Computed values

Compound & Space group & System & Method & Remark & Result \\
\hline
monoclinic HfO₂ & P2₁/c & C–S complex (C_O–S_O), charge +1, spin 1/2, on the O site with 3 Hf at a mean 2.08 Å and the O site with 3 Hf at a mean 2.08 Å, about C1 symmetry, nucleus: O with 3 Hf at 2.04 to 2.14 Å, 2.77 Å from the atom with the most spin & PBEsol on HSE06 geometries & - & isotropic ¹⁷O hyperfine coupling a -7.67 MHz; axial ¹⁷O hyperfine coupling b (A∥ = a + 2b) -3.29 MHz; quadrupole coupling eQVzz/h of ¹⁷O 0.63 MHz; net spin on the atom (in its Voronoi cell) 0.024 electrons \\
corundum (Al₂O₃) & - & La–O complex (La_Al–Oᵢ), charge +2, spin 1, about C1 symmetry, nucleus: O with 1 O at 1.32 Å, 1 Al at 1.79 Å and 1 La at 2.52 Å, part of the defect, 3.96 Å from the atom with the most spin & r2SCAN on HSE06 geometries & in a test radical the isotropic part was over 25% off the all-electron value & isotropic ¹⁷O hyperfine coupling a -30.8 MHz; axial ¹⁷O hyperfine coupling b (A∥ = a + 2b) -41.8 MHz \\